the reaction acac* + O* → CH3C(O)CHC(CH2)O* + OH* on Ir(100), acac: acetylacetonate
functional: harmonic transition-state theory on rev-vdW-DF2
remark: this method missed its lab check on barriers
200 °C forward rate constant per site at unit coverages, log10(k/s⁻¹): 4.3
300 °C forward rate constant per site at unit coverages, log10(k/s⁻¹): 5.7
400 °C forward rate constant per site at unit coverages, log10(k/s⁻¹): 6.7
log10 of the reverse rate coefficient in s⁻¹ per surface site at 300 °C, for unit coverages of the reacting species: 1.8

dried a-SiO2 with strained, exposed Si atoms and 1.4 free OH groups per nm², N atom (bonded to 2 C and Si, and to Si of the surface) of intact adsorbed SiH2(NEt2)2, θ = 0.69 nm⁻²
functional: PBEsol ΔSCF on r2SCAN+rVV10 geometries
remark: its lab check passed, but had no case like this; one small patch, and a learned potential made the glass; the surface is metastable, as it has a lower form; at best metastable, as a reacted form is lower
N 1s binding energy (referenced to the vacuum level of the adsorbate-free surface, calibrated to one measured line): 405.93 eV